Crystal  Symmetry  System  Method  Remark  Result
aqueous cleavage of the Si-O bond of C6H18O3Si3 (SMILES C[Si]1(C)O[Si](C)(C)[O:2][Si:1](C)(C)O1, between its mapped atoms) by acid hydrolysis with H3O⁺  -  3 additional explicit water molecules, 1 M etchant, associative mechanism  PBE0-D3(BJ)/SMD//B3LYP-D4  this method missed its lab check; the change with temperature is unreliable; probably too high, as the hydronium must stay beside the bond  log10 of the Eyring rate constant per bond (s⁻¹) at 80 °C and 1 M etchant -2.5; log10 of the Eyring rate constant per bond (s⁻¹) at 160 °C and 1 M etchant -1.4
MoHF4 adsorbed on Mo(110)  -  -  optB88-vdW//rev-vdW-DF2  the same calculation in rev-vdW-DF2 missed its lab check; some starts fell apart, so it may be short-lived  ΔE_f (vs. Mo(s), HF(g), H2(g)) -4.50 eV
reaction Ru(CO)5(g) + 6 Al(C2H5)3(g) → RuAl6(s) + 9 C2H4(g) + 9 C2H6(g) + 5 CO(g), per Ru(CO)5 consumed  -  -  r2SCAN+rVV10//rev-vdW-DF2  this method missed its lab check, putting depositions too far uphill  electronic energy of reaction 2.74 eV; Gibbs free energy of reaction at 200 °C and 1 bar partial pressure of each gas -7.48 eV; Gibbs free energy of reaction at 300 °C and 1 bar partial pressure of each gas -9.47 eV; Gibbs free energy of reaction at 400 °C and 1 bar partial pressure of each gas -11.39 eV
β-silicon nitride  -  P_N center, N(6h) site, charge state 0, P displaced off-site on relaxation, defect density 1e20 cm⁻³, isotropic average  HSE06 (partly with r2SCAN force constants) + T-matrix and Boltzmann transport  the same calculation in r2SCAN missed its lab check; may not be converged in the phonon mesh; this method makes the pure crystal's conductivity far too high; a defect's relative effect may be much too large  drop in κ_lat at T = 300 K 49 %
gaseous SnClBr2  -  name: dibromochlorotin  ωB97X-D3(BJ)  -  d(Sn–Cl) 2.318 Å; distance from central Sn to ligand Br 2.459 Å; ∠Br–Sn–Br 109 °; bond angle ∠(Br–Sn–Cl) 107 °
the product complex of the gas-phase reaction Si(CH3)3(NHSi(CH3)3) + HOSiH2OSiH2OH → Si(CH3)3(OSiH2OSiH2OH) + Si(CH3)3(NH2)  -  singlet; second reactant: a molecular model of a pair of neighbouring silanols; surface modeled: silica  r2SCAN-D4//ωB97X-D3(BJ)  not checked against measurements  298 K enthalpy referenced to the isolated reactants -108.0 kJ/mol
clean (0001) surface of ruthenium  -  reaction [C5H6O2]H* + MoO2Cl2 → [C5H6O2]MoOCl2(OH)* at a full inhibitor layer of acetylacetone (enol) (bound by Hacac → C5H7O2* + ½ H2; 2.5 per nm²), 10 Pa gas pressure, 1.57 nm² cell  transition-state theory on r2SCAN+rVV10  not checked against measurements; the product can fall back, so it assumes a further step that takes 1 s; with estimated vibrations  common logarithm of the net per-site reaction rate in s⁻¹ at 250 °C, competition from other reactions ignored 4.2; common logarithm of the net per-site reaction rate in s⁻¹ at 400 °C, competition from other reactions ignored 4.1; common logarithm of the net per-site reaction rate in s⁻¹ at 550 °C, competition from other reactions ignored 1.7
bare Ag(111)  -  etch step NF3(g) → F (on 3 Ag) + NF2 (near the surface, with no covalent bond to it) (NF3 breaking its N-F bond), 1.15 nm² cell  transition-state theory on r2SCAN+rVV10  not checked against measurements; a structure isn't fully relaxed; the path was followed in a higher electronic state  log10 of the pseudo-first-order rate constant in s⁻¹ per free site, from the gas at 1 Torr and 25 °C 3.1; log10 of the pseudo-first-order rate constant in s⁻¹ per free site, from the gas at 1 Torr and 250 °C 3.3; log10 of the pseudo-first-order rate constant in s⁻¹ per free site, from the gas at 1 Torr and 600 °C 3.6; log10 of the rate constant (s⁻¹) from the adsorbed state at 25 °C 10.0; log10 of the rate constant (s⁻¹) from the adsorbed state at 250 °C 11.3
Cd-doped tetragonal (P42/nmc) ZrO2 with Cd on 3.12% of cation sites and compensating vacancies on 1.56% of O sites  -  relaxed lattice parameters and positions (zero stress), one Zr31CdO63 SQS, no configurational averaging  LDA  the same calculation in r2SCAN+rVV10 missed its lab check  ε_r^S (static, mean) 39.3; lowest principal static dielectric constant at constant strain 21.2; intermediate principal value of the clamped static dielectric tensor 47.4; greatest principal value of the static relative permittivity tensor at zero strain change 49.3
B4 zinc oxide  -  H_i-Mg_Zn, charge +1, Cs symmetry, atom: the defect's Mg, with 4 O as neighbours  r2SCAN  -  Einstein wavenumber ν̃_E in the stiffest direction with the remaining atoms held fixed 414 cm⁻¹; second-highest vibrational wavenumber from the single-atom partial Hessian (all other atoms frozen) 401 cm⁻¹; single-atom vibrational frequency in the softest direction with all other atoms frozen 364 cm⁻¹
H atom transfer from adsorbed CH2CC to the Si-terminated NbSi2(10-12) surface, leaving CHCC*  -  -  RPBE//rev-vdW-DF2  -  activation energy (E_a) relative to the adsorbed reactant state 0.87 eV
diffusion of the Al self-interstitial along the Σ11 (113)[1-10] symmetric tilt grain boundary in L12 Al3Sc  -  -  r2SCAN  not checked against measurements  [1-10] migration barrier 0.80 eV; [33-2] migration barrier 0.84 eV; lowest activation energy for migration along the boundary minus that in the bulk 0.72 eV; migration barrier in the easiest direction minus the bulk's, plus the segregation energy -0.86 eV
reaction GaH3(C2H4)(g) + e⁻ → GaH2(C2H4)⁻(g) + H(g)  -  -  r2SCAN-D4//ωB97X-D3(BJ)  not checked against measurements  thermochemical reaction threshold ΔE(0 K) 1.63 eV
gas-phase reaction P(OEt)3 → PH(OEt)2 + MeCHO  -  -  ωB97M(2)//PBE0-D3(BJ)  not checked against measurements  enthalpy of activation at 298 K (one step) 262.1 kJ/mol
hydroxylated m-ZrO2(-111) with 4.5 bridging OH/nm²  -  (1-ethyl-1,4-cyclohexadiene)(ethylbenzene)ruthenium adsorbed, 1.33 nm² supercell  transition-state theory on HSE06-D3(BJ)//r2SCAN+rVV10  not checked against measurements  activation energy for molecular desorption from the Arrhenius equation at 250 °C 1.25 eV; log10 of the rate coefficient for molecular desorption in s⁻¹ at 150 °C 3.4; log10 of the rate coefficient for molecular desorption in s⁻¹ at 250 °C 6.3; log10 of the rate coefficient for molecular desorption in s⁻¹ at 350 °C 8.2; log10 of the rate coefficient for molecular desorption in s⁻¹ at 450 °C 9.5
amorphous InGaZnO4 generated with a cooling rate of 3 K/ps  -  O atom (bonded to 1 In, 2 Ga and 1 Zn; to 1 In, 1 Ga and 1 Zn without the defect; 2.60 Å from the defect) at an O vacancy holding one H (charge +1; as H on metal; the missing O was bonded to 3 Ga; nearest metals Ga at 1.6 Å, Ga at 2.1 Å, Ga at 2.7 Å, Ga at 2.8 Å and In at 3.3 Å)  HSE06 on r2SCAN geometries  such values missed their lab check; a learned potential made the glass; includes a lasting rearrangement of the glass  nuclear quadrupole coupling constant C_Q of ¹⁷O 4.07 MHz
NiSi  Pnma  He trapped at a vacancy of Ni, He next to 6 Si and 4 Ni  r2SCAN  -  minimum He-Si distance 2.26 Å; minimum He-Ni distance 2.60 Å; He–vacancy distance (vacancy on the nearest ideal Ni site) 0.27 Å
MoO(NH)Cl2(a) + H(a) → MoO(NH)Cl(a) + HCl(a) step on a β-Mo2N(001) slab with both Mo and N in the terminating layer  -  -  harmonic transition-state theory on RPBE//rev-vdW-DF2  the program warned about an electronic state; only an estimate, as no saddle converged  log10 k_fwd (s⁻¹ per site, unit coverages) at 200 °C -10.1; log10 k_fwd (s⁻¹ per site, unit coverages) at 300 °C -5.8; log10 k_fwd (s⁻¹ per site, unit coverages) at 400 °C -2.9; log10 of the reverse rate constant in s⁻¹ at 300 °C, per site at unit coverages 11.0
clean MgO(100) surface  -  O atom (bonded to H and C) of intact adsorbed acetic acid, surface coverage 0.71 nm⁻²  PBEsol ΔSCF on r2SCAN+rVV10 geometries  not checked against measurements; at best metastable, as a reacted form is lower; less sure, as electrons probably drifted into a level that the hole pulls down  XPS chemical shift of O 1s vs. O bonded to H and C in the free AcOH molecule -0.23 eV
adlayer of Me-amd on Si-terminated CoSi2(111)  -  1.12 nm² cell, Me-amd: N,N'-dimethylacetamidinate  RPBE//rev-vdW-DF2  not checked against measurements; the surface itself rearranges; a forced packing, past saturation; the thin slab's top layer has slid  ΔE_f per adsorbate at θ = 4.5 nm⁻² (ref. CH4(g), NH3(g), H2(g)) 6.90 eV; ΔE_f per adsorbate at θ = 5.4 nm⁻² (ref. CH4(g), NH3(g), H2(g)) 7.53 eV
clean AlN(10-10) surface  -  F atom (bonded to Al of the surface; F-surface Al 1.69 Å; one of 2 alike) of reacted SF6 (split into F3S (on N) and 3 × F (on Al)), surface coverage 1.08 nm⁻²  PBEsol ΔSCF on r2SCAN+rVV10 geometries  not checked against measurements; other products may be lower  F 1s XPS chemical shift referenced to the F atom bonded to S in the free SF6 molecule -5.03 eV
two-atom system of uncharged Ga and In in free space  -  lowest-energy state found, zero impact parameter, as a function of c.m. collision energy  scalar-relativistic LDA  not checked against measurements  apsis of the collision at 1 eV 1.919 Å; apsis of the collision at 3 eV 1.807 Å; apsis of the collision at 10 eV 1.603 Å; apsis of the collision at 30 eV 1.371 Å; apsis of the collision at 100 eV 1.110 Å; apsis of the collision at 300 eV 0.879 Å
a-HfO2 with a surface OH coverage of 6.7 per nm²  -  reaction O-H* + HfI4 → O-HfI3* + HI at a full inhibitor layer of butylphosphonic acid (bound by BuPO3H2 + OH* → PC4H10O3* + H2O; 3.3 per nm²), 1.19 nm² supercell  HSE06-D3(BJ)//r2SCAN+rVV10  not checked against measurements; one patch of a glass that a learned potential made  overall reaction energy, separated reactants to separated products -0.98 eV
the aqueous cleavage of the B-N bond of B(OH)2-NHSiH3 (a cluster model of SiBN) by HF with H3O⁺  -  3 further explicit waters, etchant at 1 mol/L, its parts already together, associative path  LC-ωPBE-D3(BJ)/SMD//B3LYP-D4  this method missed its lab check; the change with temperature is unreliable  log10 of the reaction rate per bond in 1/s from the Eyring equation at 80 °C with the preassociated etchant complex at 1 M 5.4